Calculated properties

## Cu$_{2}$Tm$_{2}$O$_{5}$ [Pna2$_{1}$]
r2SCAN results
first moment of the normalized thulium partial phonon density of states: 135 1/cm
first moment of the normalized copper partial phonon density of states: 206 1/cm
first moment of the normalized oxygen partial phonon density of states: 425 1/cm

## AlGa$_{6}$Y$_{2}$ [P-3m1]
r2SCAN results
electrical resistivity along the a axis at room temperature: 20 μΩ-cm
c-axis resistivity at room temperature: 31 μΩ-cm

## In$_{4}$MnAgS$_{8}$ [R3m], inner-shell 3d electrons of Ag atoms, reference: silver, in space group 225
r2SCAN results
XPS binding energy referenced to E$_{F}$: 367.13 eV
shift in binding energy: -1.17 eV
initial-state contribution to the core-level shift: -1.36 eV
BE shift due to core-hole screening: 0.19 eV

## V$_{2}$MnBaO$_{8}$ [C2/m]
r2SCAN+U results
remark: without LO-TO splitting
highest phonon wavenumber at q = 0 (without LO–TO splitting): 953 1/cm

## BeZnS$_{2}$ [Cm]
r2SCAN results
remark: signs depend on the cell's orientation
SHG tensor component d$_{11}$: 5.92 pm/V
SHG tensor component d$_{32}$: -4.54 pm/V
SHG tensor component d$_{13}$: -3.73 pm/V
SHG tensor component d$_{33}$: 3.42 pm/V
SHG tensor component d$_{31}$: 2.58 pm/V
SHG tensor component d$_{12}$: -2.28 pm/V

## Ir$_{2}$Fe [Cmcm]
r2SCAN results
per-axis rms displacement of Fe atoms from equilibrium at 298 K: 0.064 angstrom
per-axis rms displacement of Ir atoms from equilibrium at 298 K: 0.056 angstrom

## WO3 [P63cm]
r2SCAN results
highest frozen-ion linear electro-optic coefficient: 5.38 pm/V

## SnIn$_{4}$Se$_{8}$ [R3m], at T = 600 K
r2SCAN+rVV10 results
wavenumber below which modes carry 50% of the heat in a polycrystal with 100 nm grains: 28 1/cm
wavenumber below which modes carry 90% of the heat in a polycrystal with 100 nm grains: 86 1/cm